Simulation summary

SG4 gives orthorhombic AgAu2In16Ni5 (space group I222) (remark: doubtful: it includes the strain energy of another functional's geometry) an energy of mixing from Ag3AuIn8 and Ni3AuIn8 in the Ibam structure of 4.555 meV/atom.